Simulation summary

Y₂AuZn in P4/mmm | optB88-vdW | electronic DOS in a window of about ±0.4 eV centered on the Fermi energy 0.761 states/eV per atom
VCrPd14 in P4/mmm, neutral Pd vacancy (site 3 of 5), 32-atom cell | r²SCAN | electronic DOS in a window of about ±0.4 eV centered on the Fermi energy 1.200 states/eV per atom | degree of spin polarisation around EF 31.64 % | largest on-site spin moment 3.420 μ_B
Ti₃CoS₆ in R-3 | PBEsol | electronic DOS in a window of about ±0.4 eV centered on the Fermi energy 0.464 states/eV per atom
ScRhPt₂ in P4/mmm, neutral point defect Pt_Sc, 32 atoms/cell | HSE06 | electronic DOS in a window of about ±0.4 eV centered on the Fermi energy 0.656 states/eV per atom
WMo₂VS₈ in P-6m2 | rVV10 | electronic DOS in a window of about ±0.4 eV centered on the Fermi energy 0.149 states/eV per atom | degree of spin polarisation around EF -32.65 % | largest on-site spin moment 0.765 μ_B
fluorite-type PtAl2 in Fm-3m, Cr substituting for Pt, 1 in 8 | r²SCAN | electronic DOS in a window of about ±0.4 eV centered on the Fermi energy 0.420 states/eV per atom | degree of spin polarisation around EF -8.35 % | net magnetic moment of the simulation cell (spin only) 4.637 μ_B | largest on-site spin moment 3.797 μ_B
TaCo6Al in P-6m2, neutral Ta-on-Co antisite (site 2 of 2), 24-atom cell | HSE06 | electronic DOS in a window of about ±0.4 eV centered on the Fermi energy 0.269 states/eV per atom | degree of spin polarisation around EF -4.30 % | net magnetic moment of the simulation cell (spin only) 22.05 μ_B | largest on-site spin moment 1.778 μ_B
Co₂Pt₃ in Fmmm | PBEsol (remark: doubtful: it relaxed to a cell whose proportions differ from the given one's by over 8%) | electronic DOS in a window of about ±0.4 eV centered on the Fermi energy 1.090 states/eV per atom | degree of spin polarisation around EF -46.90 % | arithmetic mean of the Voigt and Reuss shear moduli 119.5 GPa | modulus of elasticity (Hill average) 310.8 GPa | stiffness matrix element C11 482.2 GPa | stiffness matrix element C12 118.0 GPa
Pt7Cu4 in P-1 | HSE06 | electronic DOS in a window of about ±0.4 eV centered on the Fermi energy 0.556 states/eV per atom
ScHf₂Al₉ in P4/mmm, neutral point defect Bᵢ, 24 atoms/cell | HSE03 | electronic DOS in a window of about ±0.4 eV centered on the Fermi energy 0.325 states/eV per atom
AgNi4Sn in F-43m | GAM | electronic DOS in a window of about ±0.4 eV centered on the Fermi energy 1.170 states/eV per atom
CaTi₃Bi₄ in Fmmm, point defect W_Ca, 1/4 substitution | HSE06 | electronic DOS in a window of about ±0.4 eV centered on the Fermi energy 0.354 states/eV per atom
PdAu3Cu2In3 in P-62m | r²SCAN | electronic DOS in a window of about ±0.4 eV centered on the Fermi energy 0.306 states/eV per atom
AgP₂F₁₂, two-dimensional (2D) nanosheet | HSE06 (remark: doubtful: the average over energy may be far from the value at the Fermi level itself, and can even change the other way) | electronic DOS in a window of about ±0.4 eV centered on the Fermi energy 0.175 states/eV per atom
Au₅Ag₂Zn₅ in C2/m, point defect Pd_Au (next to 4 Ag, 2 Au and 6 Zn), 1/15 substitution | HSE06 (remark: doubtful) | electronic DOS in a window of about ±0.4 eV centered on the Fermi energy 0.252 states/eV per atom
L12 TiPd₃, point defect Na_Ti, 1/8 substitution | PBEsol (remark: doubtful) | electronic DOS in a window of about ±0.4 eV centered on the Fermi energy 0.420 states/eV per atom
BaPbTa2O6 in Cmmm, S substituting for O (6-fold site), 1 in 18 | r²SCAN | electronic DOS in a window of about ±0.4 eV centered on the Fermi energy 0.298 states/eV per atom
Ti₃AuC in Pm-3m, point defect O_C, 1/8 substitution | HISS | electronic DOS in a window of about ±0.4 eV centered on the Fermi energy 0.302 states/eV per atom
Hf₂MnCo₃ in P6₃/mmc, point defect Mo_Hf, 1/12 substitution | PBEsol (remark: not the ground state) | electronic DOS in a window of about ±0.4 eV centered on the Fermi energy 1.204 states/eV per atom | degree of spin polarisation around EF 1.82 % | net magnetic moment of the simulation cell (spin only) 2.578 μ_B | largest on-site spin moment 0.723 μ_B
Pd₅AuIn₄ in P4/mmm, point defect Cu_Au, 1/4 substitution | GAM | electronic DOS in a window of about ±0.4 eV centered on the Fermi energy 0.326 states/eV per atom
PtCu8 in I4/mmm, neutral O interstitial, 27-atom cell | BEEF-vdW | electronic DOS in a window of about ±0.4 eV centered on the Fermi energy 0.305 states/eV per atom
Ti₃Se₄ in P6₃/m, point defect Y_Ti, 1/12 substitution | PBEsol | electronic DOS in a window of about ±0.4 eV centered on the Fermi energy 0.601 states/eV per atom
Fe₃Co₂Pt₄Ni in Pmm2 | r²SCAN | electronic DOS in a window of about ±0.4 eV centered on the Fermi energy 0.684 states/eV per atom | degree of spin polarisation around EF -55.93 % | largest on-site spin moment 3.193 μ_B
ordered Pt₂Ge₀.₂Si₀.₈ in C2/m, point defect Cu_Pt (next to 1 Ge, 6 Pt and 3 Si), Cu doping level: 10% | r2SCAN+SOC | electronic DOS in a window of about ±0.4 eV centered on the Fermi energy 0.285 states/eV per atom
cubic Yb₄As₃ | MS2 | electronic DOS in a window of about ±0.4 eV centered on the Fermi energy 0.619 states/eV per atom
Nb₂GaN in P6₃/mmc, neutral point defect Arᵢ, 32 atoms/cell | r²SCAN | electronic DOS in a window of about ±0.4 eV centered on the Fermi energy 0.415 states/eV per atom
Hf4Ti3N7 in R3m, O substituting for N (site 7 of 7), 14.3% O | vdW-DF2 | electronic DOS in a window of about ±0.4 eV centered on the Fermi energy 0.404 states/eV per atom
Zr2NiAu3Al2 in P3m1, neutral Zr vacancy (next to 6 Al, 7 Au and 1 Ni), 32-atom cell | r2SCAN-L | electronic DOS in a window of about ±0.4 eV centered on the Fermi energy 0.487 states/eV per atom
Pd6AgAl2 in Fmmm | LDA (VWN) | electronic DOS in a window of about ±0.4 eV centered on the Fermi energy 0.376 states/eV per atom
Rh₄Co₅ in I4/mmm, point defect Fe_Co (next to 8 Co and 4 Rh), 1/15 substitution | r2SCAN+rVV10 | electronic DOS in a window of about ±0.4 eV centered on the Fermi energy 0.916 states/eV per atom | degree of spin polarisation around EF -43.67 % | net magnetic moment of the simulation cell (spin only) 42.48 μ_B | largest on-site spin moment 3.170 μ_B
Ti₂PdZn in F-43m, point defect Ga_Zn, 1/8 substitution | PBEsol | electronic DOS in a window of about ±0.4 eV centered on the Fermi energy 0.836 states/eV per atom | degree of spin polarisation around EF 71.07 % | net magnetic moment of the simulation cell (spin only) 17.04 μ_B | largest on-site spin moment 1.150 μ_B
SrLaRu₂Si₂ in P4mm, neutral point defect V_La, 24 atoms/cell | WC | electronic DOS in a window of about ±0.4 eV centered on the Fermi energy 0.552 states/eV per atom